Simulation summary

We ran PBEsol+DMFT on intermetallic Fe2PtMnNi4 (P4/mmm) and found that its max. long-lived d moment (PM state) is 3.104 μB and its maximum instantaneous local moment of a d shell is 3.384 μB.

We ran PBEsol+DMFT on the molybdenum arsenide MoAs2 (Cmc21) (+2% biaxial strain in the (001) plane) and found that its max. long-lived d moment (PM state) is 0.097 μB, its maximum instantaneous local moment of a d shell is 1.743 μB and its quasiparticle mass renormalization is 1.118.

When the lanthanum ruthenium lead silicide LaRuPbSi (P21/m) (+2% uniaxial strain along [010], other dimensions held) is calculated with PBEsol+DMFT, the max. long-lived d moment (PM state) is 0.066 μB, the maximum instantaneous local moment of a d shell is 1.455 μB and the quasiparticle mass renormalization is 1.058.

When PdNO2F6 (Cmmm) is calculated with PBEsol+DMFT, the max. long-lived d moment (PM state) is 0.736 μB and the maximum instantaneous local moment of a d shell is 1.387 μB.

When MnPtCo2 (P4/mmm) is calculated with PBEsol+DMFT, the max. long-lived d moment (PM state) is 2.876 μB and the maximum instantaneous local moment of a d shell is 3.246 μB.

When Fe2Mn (Cmcm) is calculated with PBEsol+DMFT, the max. long-lived d moment (PM state) is 0.652 μB, the maximum instantaneous local moment of a d shell is 2.137 μB and the quasiparticle mass renormalization is 1.811.

When Pd2Pt3Ni2 (I4mm) is calculated with PBEsol+DMFT, the max. long-lived d moment (PM state) is 0.527 μB, the maximum instantaneous local moment of a d shell is 1.064 μB and the quasiparticle mass renormalization is 1.592.

When ordered SrMn2Si1.5Ge0.5 (Amm2) (at 4 GPa) is calculated with PBEsol+DMFT, the max. long-lived d moment (PM state) is 1.959 μB and the maximum instantaneous local moment of a d shell is 2.624 μB.

We ran PBEsol+DMFT on the lutetium copper oxide Lu2CuO4 (I4/mmm) and found that its max. long-lived d moment (PM state) is 0.227 μB, its maximum instantaneous local moment of a d shell is 0.800 μB and its quasiparticle mass renormalization is 2.059.

We ran PBEsol+DMFT on intermetallic CrRhNi2 (F222) (+1.2% biaxial strain in the (001) plane) and found that its max. long-lived d moment (PM state) is 1.846 μB, its maximum instantaneous local moment of a d shell is 2.754 μB and its quasiparticle mass renormalization is 2.578.

When the calcium lanthanum ruthenium germanide CaLaRu4Ge4 (P4/mmm) is calculated with PBEsol+DMFT, the max. long-lived d moment (PM state) is 0.077 μB, the maximum instantaneous local moment of a d shell is 1.451 μB and the quasiparticle mass renormalization is 1.110.

When ordered Mg0.5Zn0.5MoN2 (P-3m1) (-1.2% uniaxial strain along [0001]) is calculated with PBEsol+DMFT, the max. long-lived d moment (PM state) is 0.034 μB and the maximum instantaneous local moment of a d shell is 1.655 μB.